Simulation summary

TaNbW2C3 (space group R3m)
functional: r²SCAN
density of states within about 0.4 eV of the Fermi energy: 0.432 states/eV per atom

In3Ga2PSb4 (space group R3m)
functional: HSE12
density of states within about 0.4 eV of the Fermi energy: 0.048 states/eV per atom